First-principles data

When Hf5Hg [P4/mmm] is calculated with MS-PBEl, the formation energy is -0.08 eV per atom.
We ran HSE on tetragonal HfNb2Mo [P4/mmm, No. 123] and found that its density of states within about 0.2 eV of the Fermi level is 0.929 states/eV per atom and its mean Fermi velocity is 4.697 10⁵ m/s.
When rhombohedral CsI2Cl [R-3m, No. 166] is calculated with r²SCAN, the static dielectric constant is 11.4.
When Ca2GaAl [R3m] is calculated with r2SCAN+D3(BJ), the density of states within about 0.2 eV of the Fermi level is 0.477 states/eV per atom, the mean Fermi velocity is 3.888 10⁵ m/s, the shear modulus (Hill average) is 21.25 GPa, the Young's modulus (Hill average) is 51.89 GPa, the elastic constant C11 is 96.50 GPa and the elastic constant C12 is 17.23 GPa.
We ran SevenNet-l3i5 (machine-learned potential) on tetragonal CuIn3P2S2 [P-4m2, No. 115] and found that its elastic constant C44 is 35.21 GPa, its Poisson's ratio (Hill average) is 0.301, its longitudinal speed of sound in a polycrystal is 4.743 km/s, its transverse speed of sound in a polycrystal is 2.528 km/s and its elastic Debye temperature is 291.4 K.
We ran r²SCAN on monoclinic Be2HgZnSe4 [Cm, No. 8] (remark: without LO-TO splitting) and found that its highest zone-center phonon is 511 cm⁻¹.
When tetragonal Rb2TeO2F4 [I4/m, No. 87] is calculated with HSE12, the theoretical smallest direct gap is 5.853 eV.
We ran r²SCAN on orthorhombic W2IrCu [Cmmm, No. 65] and found that its density of states within about 0.2 eV of the Fermi level is 0.577 states/eV per atom, its Drude plasma energy (mean over directions) is 6.016 eV and its resistivity times mean free path, ρλ (mean over directions) is 8.914 10⁻¹⁶ Ω m².
We ran PET-MAD-S 1.6 (machine-learned potential) on tetragonal HfPdIn2 [P4/mmm, No. 123] and found that its elastic constant C44 is 63.74 GPa, its Poisson's ratio (Hill average) is 0.326, its longitudinal speed of sound in a polycrystal is 3.703 km/s, its transverse speed of sound in a polycrystal is 1.882 km/s and its elastic Debye temperature is 233.9 K.
When cubic calcium hexafluorozirconate [Fm-3m, No. 225] (+2.4% biaxial strain in the (001) plane) is calculated with AM05, the volume is 20.0 Å³ per atom.
When hexagonal YPd2Al3 [P6/mmm, No. 191] is calculated with GGA-PBEsol, the elastic constant C33 is 257.7 GPa, the elastic constant C44 is 71.79 GPa, the Poisson's ratio (Hill average) is 0.262, the longitudinal speed of sound in a polycrystal is 5.939 km/s, the transverse speed of sound in a polycrystal is 3.374 km/s and the elastic Debye temperature is 432.7 K.
When rhombohedral In2Ga2AlN5 [R3m, No. 160] is calculated with HSE12, the theoretical smallest direct gap is 1.969 eV.
We ran WC on Ca2PdAu [Fm-3m] and found that its density of states within about 0.2 eV of the Fermi level is 0.465 states/eV per atom and its mean Fermi velocity is 6.878 10⁵ m/s.
When monoclinic Ba2BiTaO6 [C2/m, No. 12] is calculated with HSE, the volume is 15.7 Å³ per atom.
We ran PET-MAD-S 1.6 (machine-learned potential) on Mg2STe [R3m] (+1.5% biaxial strain in the (0001) plane) and found that its energy relative to the unstrained cell is 3.299 meV/atom and its mean in-plane stress, positive in tension is 1.213 GPa.
When rhombohedral Tl2Ga2AlN5 [R3m, No. 160] is calculated with r²SCAN, the lowest optical phonon at the zone centre (negative if imaginary) is 38.70 cm⁻¹.